Calculated properties

When CdAsP in R3m is calculated with PET-OMAD-S (machine-learned potential), the lowest optical phonon at the zone centre (negative if imaginary) is 59.71 cm⁻¹.
When tetragonal La3Zn2N3P2 in No. 139 is calculated with DFT (PBEsol), the energy of formation is -0.91 eV/atom.
We ran DFT (PBEsol) on orthorhombic ordered ZnS0.25Se0.75 in No. 31 and found that its energy of formation is -0.70 eV/atom.
We ran r2SCAN0 on BaCaAg2As2 in P-3m1 and found that its calculated smallest direct gap is 1.423 eV.